Calculations on a Si atom (bonded to 3 O at 1.63 to 1.64 Å and 1 Si at 2.42 Å; 1.4 Å from the defect's centre; 3.9 Å into the amorphous SiO2 from the interface) at an O vacancy (charge 0; 3.1 Å into the amorphous SiO2 from the interface) in a stack of SiO2/Si(001) interface with HSE (remark: one small model of the interface) yield an intrinsic-atomic-orbital (IAO) charge of Si (ground state) of 1.39 e.
Calculations on a Si atom (bonded to 1 O at 1.67 Å, 1 Si at 2.28 Å and 1 Ge at 2.38 Å; 3.5 Å from the defect's centre; 0.5 Å into the amorphous SiO2 from the interface) at an O vacancy with added F (charge 0; spin moment 1 μB; 3.8 Å into the amorphous SiO2 from the interface) in a stack of film of SiO2 on (001) Si0.75Ge0.25 fully strained to Si with HSE (remark: one small model of the interface; the alloy is an ordered stand-in) yield an intrinsic-atomic-orbital (IAO) charge of Si (ground state) of 0.53 e.
Calculations on a Si atom (bonded to 1 F at 1.59 Å and 3 C at 1.86 to 1.87 Å; bonded to the added F; 0.3 Å into the 4H-SiC from the interface) at a Si dangling bond (backed by three C) with added F (charge 0; 0.5 Å into the amorphous SiO2 from the interface) in a stack of SiO2/4H-SiC(1-100) stack with HSE (remark: one small model of the interface) yield an intrinsic-atomic-orbital (IAO) charge of Si (ground state) of 1.37 e.
Calculations on a Si atom (bonded to 4 N at 1.68 to 1.82 Å; 0.0 Å from the defect's centre; 6.4 Å into the amorphous Si3N4 from the interface) at a Si dangling bond (backed by three N) (charge +1; 6.4 Å into the amorphous Si3N4 from the interface) in a stack of SiO2 on Si3N4 with HSE (remark: one small model of the interface) yield an intrinsic-atomic-orbital (IAO) charge of Si (ground state) of 1.48 e.
With HSE, we obtain for a Si atom (bonded to 2 O at 1.63 to 1.66 Å and 2 Ge at 2.33 to 2.42 Å; 0.5 Å into the Si0.75Ge0.25 from the Si0.75Ge0.25/SiO2 interface at the channel's lower face) in a stack of HfO2/SiO2/strained-Si0.75Ge0.25(001) stack (Si in-plane lattice parameter) (remark: one small model of the interface; the alloy is an ordered stand-in) an intrinsic-atomic-orbital (IAO) charge of Si (ground state) of 1.09 e.
Calculations on a Si atom (bonded to 1 O at 1.61 Å and 2 Si at 2.30 to 2.31 Å; 0.0 Å from the defect's centre; 0.9 Å into the Si from the Si/SiO2 interface at the channel's lower face) at a Si dangling bond (backed by two Si and one O) (charge +1; 0.9 Å into the Si from the Si/SiO2 interface at the channel's lower face) in a stack of HfO2/nitrided SiO2 on Si(001) with HSE (remark: one small model of the interface) yield an intrinsic-atomic-orbital (IAO) charge of Si (ground state) of 0.85 e.
Calculations on a Si atom (bonded to 1 H at 1.48 Å and 3 N at 1.75 to 1.80 Å; 1.0 Å into the amorphous Si3N4 from the interface at the N face (000-1) of GaN) in a stack of Si3N4 on the polar faces of GaN with HSE (remark: one small model of the interface) yield an intrinsic-atomic-orbital (IAO) charge of Si (ground state) of 1.28 e.
With HSE, we obtain for a Si atom (bonded to 3 O at 1.61 to 1.65 Å and 1 N at 1.74 Å; 2.2 Å from the defect's centre; 1.1 Å into the amorphous SiO2 from the interface at the N face (000-1) of GaN) at interstitial H (charge +1; 2.4 Å into the amorphous SiO2 from the interface at the N face (000-1) of GaN) in a stack of SiO2/GaN (polar faces) (remark: one small model of the interface) an intrinsic-atomic-orbital (IAO) charge of Si (ground state) of 1.73 e.